DFT results

Calculations on FrMn(HSO4)(SO4)·2H2O (space group P1) with r²SCAN+U yield a m*_DOS (electrons) of 0.30 m_0, an effective conduction band density of states (300 K) of 4.2e+18 per cm³, a gap to the next-higher conduction band in the same spin channel of 1.84 eV, an energy of the opposite-spin conduction band minimum above the CBM of 0.17 eV, an effective hole mass of 7.4 m_0 and a hole DOS effective mass of 6.2 m_0.

Calculations on SnHfMn2O6 (space group R3) with r²SCAN+U yield a m*_DOS (electrons) of 0.23 m_0, an effective conduction band density of states (300 K) of 2.7e+18 per cm³, a gap to the next-higher conduction band in the same spin channel of 1.89 eV, an energy of the opposite-spin conduction band minimum above the CBM of 0.17 eV, an effective hole mass of 6.2 m_0 and a hole DOS effective mass of 6.7 m_0.

Calculations on Pu2CeK3S6 (space group C2/m) with r²SCAN+rVV10 yield a m*_DOS (electrons) of 8.6 m_0, an effective conduction band density of states (300 K) of 6.3e+20 per cm³, a gap to the next-higher conduction band in the same spin channel of 0.01 eV, an energy of the opposite-spin conduction band minimum above the CBM of 0.86 eV, a hole DOS effective mass of 16 m_0 and a N_v at 300 K of 1.7e+21 per cm³.

With r²SCAN+rVV10, we obtain for ordered Cs0.5Rb1.5Te (space group P-4m2) a m*_DOS (electrons) of 0.32 m_0, an effective conduction band density of states (300 K) of 4.5e+18 per cm³, an energy separation between the two lowest conduction bands of 0.69 eV, an effective hole mass of 4.0 m_0, a hole DOS effective mass of 3.8 m_0 and a N_v at 300 K of 1.9e+20 per cm³.

With r²SCAN+rVV10, we obtain for Ga2NiSe4 (space group P-3m1) a m*_DOS (electrons) of 0.17 m_0, an effective conduction band density of states (300 K) of 1.8e+18 per cm³, a gap to the next-higher conduction band in the same spin channel of 0.17 eV, an effective hole mass of 3.7 m_0, a hole DOS effective mass of 7.2 m_0 and a N_v at 300 K of 4.8e+20 per cm³.

Calculations on SrAl2O4 (space group P63) with DFT-r2SCAN yield a m*_DOS (electrons) of 0.43 m_0, an effective conduction band density of states (300 K) of 7.2e+18 per cm³, an energy separation between the two lowest conduction bands of 2.03 eV, an effective hole mass of 4.8 m_0, a hole DOS effective mass of 4.5 m_0 and a N_v at 300 K of 2.4e+20 per cm³.

Calculations on LaICl2 (space group P21/m) with r²SCAN+rVV10 yield a m*_DOS (electrons) of 16 m_0, an effective conduction band density of states (300 K) of 1.6e+21 per cm³, an energy separation between the two lowest conduction bands of 0.00 eV, an effective hole mass of 2.1 m_0, a hole DOS effective mass of 3.1 m_0 and a N_v at 300 K of 1.4e+20 per cm³.

With r²SCAN+U, we obtain for CoCaSrF6 (space group P-31c) a m*_DOS (electrons) of 37 m_0, an effective conduction band density of states (300 K) of 5.7e+21 per cm³, a gap to the next-higher conduction band in the same spin channel of 0.00 eV, an energy of the opposite-spin conduction band minimum above the CBM of 0.64 eV, a hole DOS effective mass of 35 m_0 and a N_v at 300 K of 5.2e+21 per cm³.

Calculations on Cu2LiRb3F9 (space group P-3m1) with DFT-r2SCAN yield a m*_DOS (electrons) of 11 m_0, an effective conduction band density of states (300 K) of 9e+20 per cm³, a gap to the next-higher conduction band in the same spin channel of 0.00 eV, an effective hole mass of 15 m_0, a hole DOS effective mass of 9.0 m_0 and a N_v at 300 K of 6.7e+20 per cm³.

With r²SCAN+U+rVV10, we obtain for Mo2NCl7 (space group P-1) a m*_DOS (electrons) of 4.4 m_0, an effective conduction band density of states (300 K) of 2.3e+20 per cm³, a gap to the next-higher conduction band in the same spin channel of 0.02 eV, an energy of the opposite-spin conduction band minimum above the CBM of 0.62 eV, an effective hole mass of 13 m_0 and a hole DOS effective mass of 6.0 m_0.

With r²SCAN+rVV10, we obtain for MgCe2Cs2Se6 (space group C2/m) a m*_DOS (electrons) of 27 m_0, an effective conduction band density of states (300 K) of 3.5e+21 per cm³, an energy separation between the two lowest conduction bands of 0.00 eV, an effective hole mass of 2.8 m_0, a hole DOS effective mass of 7.4 m_0 and a N_v at 300 K of 5.1e+20 per cm³.

With DFT-r2SCAN, we obtain for Li2Mg5H12 (space group C2/m) a m*_DOS (electrons) of 0.62 m_0, an effective conduction band density of states (300 K) of 1.2e+19 per cm³, an energy separation between the two lowest conduction bands of 0.51 eV, an effective hole mass of 1.1 m_0, a hole DOS effective mass of 3.2 m_0 and a N_v at 300 K of 1.4e+20 per cm³.

With r²SCAN+rVV10, we obtain for Pu2YCs3Se6 (space group C2/m) a m*_DOS (electrons) of 19 m_0, an effective conduction band density of states (300 K) of 2.1e+21 per cm³, a gap to the next-higher conduction band in the same spin channel of 0.00 eV, a hole DOS effective mass of 18 m_0, a N_v at 300 K of 1.9e+21 per cm³ and a VB1–VB2 splitting in the spin channel of the VBM of 0.00 eV.

Calculations on GaNaGe2O6 pyroxene with DFT-r2SCAN yield a m*_DOS (electrons) of 0.34 m_0, an effective conduction band density of states (300 K) of 5e+18 per cm³, an energy separation between the two lowest conduction bands of 2.78 eV, an effective hole mass of 3.9 m_0, a hole DOS effective mass of 4.2 m_0 and a N_v at 300 K of 2.1e+20 per cm³.

With r²SCAN+U, we obtain for Ni3O4 (space group Cmmm) a m*_DOS (electrons) of 0.86 m_0, an effective conduction band density of states (300 K) of 2e+19 per cm³, a gap to the next-higher conduction band in the same spin channel of 0.44 eV, an effective hole mass of 2.0 m_0, a hole DOS effective mass of 6.7 m_0 and a N_v at 300 K of 4.3e+20 per cm³.

Calculations on C12H12CoN10O2 (space group P21/c) with r²SCAN+rVV10 yield a m*_DOS (electrons) of 18 m_0, an effective conduction band density of states (300 K) of 1.9e+21 per cm³, a gap to the next-higher conduction band in the same spin channel of 0.34 eV, a hole DOS effective mass of 14 m_0, a N_v at 300 K of 1.3e+21 per cm³ and a VB1–VB2 splitting in the spin channel of the VBM of 0.08 eV.

With DFT-r2SCAN, we obtain for CuErS2 (space group Pnma) a m*_DOS (electrons) of 2.0 m_0, an effective conduction band density of states (300 K) of 6.8e+19 per cm³, an energy separation between the two lowest conduction bands of 0.00 eV, an effective hole mass of 1.2 m_0, a hole DOS effective mass of 1.1 m_0 and a N_v at 300 K of 3e+19 per cm³.

Calculations on ordered Ba1.5Sr0.5YSbO6 (space group R3) with DFT-r2SCAN yield a m*_DOS (electrons) of 0.44 m_0, an effective conduction band density of states (300 K) of 7.4e+18 per cm³, an energy separation between the two lowest conduction bands of 0.89 eV, an effective hole mass of 2.6 m_0, a hole DOS effective mass of 9.7 m_0 and a N_v at 300 K of 7.6e+20 per cm³.

With r²SCAN+rVV10, we obtain for C16H17NO3S2 (space group P-1) a m*_DOS (electrons) of 3.4 m_0, an effective conduction band density of states (300 K) of 1.6e+20 per cm³, an energy separation between the two lowest conduction bands of 0.02 eV, a hole DOS effective mass of 21 m_0, a N_v at 300 K of 2.4e+21 per cm³ and a VB1–VB2 splitting of 0.01 eV.

Calculations on ScCuCs2Cl6 (space group Fm-3m) with r²SCAN+rVV10 yield a m*_DOS (electrons) of 20 m_0, an effective conduction band density of states (300 K) of 2.3e+21 per cm³, an energy separation between the two lowest conduction bands of 0.00 eV, an effective hole mass of 2.6 m_0, a hole DOS effective mass of 14 m_0 and a N_v at 300 K of 1.3e+21 per cm³.

With DFT-r2SCAN, we obtain for OsLi4H6 (space group R-3c) a m*_DOS (electrons) of 1.9 m_0, an effective conduction band density of states (300 K) of 6.7e+19 per cm³, an energy separation between the two lowest conduction bands of 0.00 eV, an effective hole mass of 6.3 m_0, a hole DOS effective mass of 9.9 m_0 and a N_v at 300 K of 7.8e+20 per cm³.

With r²SCAN+rVV10, we obtain for TlRbCsBr3 (space group P2_1/m) a m*_DOS (electrons) of 5.9 m_0, an effective conduction band density of states (300 K) of 3.6e+20 per cm³, an energy separation between the two lowest conduction bands of 0.00 eV, an effective hole mass of 5.6 m_0, a hole DOS effective mass of 7.6 m_0 and a N_v at 300 K of 5.2e+20 per cm³.

Calculations on MoO5P (space group P-1) with r²SCAN+U yield a m*_DOS (electrons) of 2.9 m_0, an effective conduction band density of states (300 K) of 1.2e+20 per cm³, a gap to the next-higher conduction band in the same spin channel of 0.13 eV, an effective hole mass of 6.3 m_0, a hole DOS effective mass of 7.6 m_0 and a N_v at 300 K of 5.3e+20 per cm³.

Calculations on SnZnKCs (space group P2_1/m) with DFT-r2SCAN yield a m*_DOS (electrons) of 1.6 m_0, an effective conduction band density of states (300 K) of 5e+19 per cm³, an energy separation between the two lowest conduction bands of 0.86 eV, an effective hole mass of 0.86 m_0, a hole DOS effective mass of 0.88 m_0 and a N_v at 300 K of 2.1e+19 per cm³.

Calculations on Li2Sr2AsP (space group P-6m2) with DFT-r2SCAN yield a m*_DOS (electrons) of 1.4 m_0, an effective conduction band density of states (300 K) of 4e+19 per cm³, an energy separation between the two lowest conduction bands of 0.31 eV, an effective hole mass of 0.53 m_0, a hole DOS effective mass of 0.86 m_0 and a N_v at 300 K of 2e+19 per cm³.

Calculations on Pu2CoCdO8 (space group Cmmm) with r²SCAN+U yield a m*_DOS (electrons) of 7.8 m_0, an effective conduction band density of states (300 K) of 5.5e+20 per cm³, a gap to the next-higher conduction band in the same spin channel of 0.07 eV, an effective hole mass of 5.8 m_0, a hole DOS effective mass of 10 m_0 and a N_v at 300 K of 8e+20 per cm³.

With r²SCAN+U, we obtain for Li3MoP2O8 (space group C2/m) a m*_DOS (electrons) of 6.4 m_0, an effective conduction band density of states (300 K) of 4e+20 per cm³, a gap to the next-higher conduction band in the same spin channel of 0.03 eV, an effective hole mass of 12 m_0, a hole DOS effective mass of 9.3 m_0 and a N_v at 300 K of 7.2e+20 per cm³.

With r²SCAN+U, we obtain for NiTiO3 (nickel(II) titanate) (space group P1) a m*_DOS (electrons) of 9.8 m_0, an effective conduction band density of states (300 K) of 7.7e+20 per cm³, a gap to the next-higher conduction band in the same spin channel of 0.07 eV, an energy of the opposite-spin conduction band minimum above the CBM of 0.01 eV, an effective hole mass of 6.8 m_0 and a hole DOS effective mass of 4.9 m_0.

Calculations on Rb2CuBrCl3 (space group Aea2) with r²SCAN+rVV10 yield a m*_DOS (electrons) of 12 m_0, an effective conduction band density of states (300 K) of 1e+21 per cm³, a gap to the next-higher conduction band in the same spin channel of 0.00 eV, an effective hole mass of 1.1 m_0, a hole DOS effective mass of 1.5 m_0 and a N_v at 300 K of 4.5e+19 per cm³.

With r²SCAN+U+rVV10, we obtain for CrRb3Br6 (space group R-3c) a m*_DOS (electrons) of 5.9 m_0, an effective conduction band density of states (300 K) of 3.6e+20 per cm³, a gap to the next-higher conduction band in the same spin channel of 0.00 eV, an energy of the opposite-spin conduction band minimum above the CBM of 1.57 eV, an effective hole mass of 4.0 m_0 and a hole DOS effective mass of 6.5 m_0.

Calculations on BaSc2F8 (space group C2) with DFT-r2SCAN yield a m*_DOS (electrons) of 15 m_0, an effective conduction band density of states (300 K) of 1.5e+21 per cm³, an energy separation between the two lowest conduction bands of 0.03 eV, an effective hole mass of 12 m_0, a hole DOS effective mass of 12 m_0 and a N_v at 300 K of 1e+21 per cm³.

Calculations on Tl3Cu3Ta2S8 (space group C2) with r²SCAN+rVV10 yield a m*_DOS (electrons) of 1.0 m_0, an effective conduction band density of states (300 K) of 2.5e+19 per cm³, an energy separation between the two lowest conduction bands of 0.00 eV, an effective hole mass of 1.9 m_0, a hole DOS effective mass of 2.7 m_0 and a N_v at 300 K of 1.1e+20 per cm³.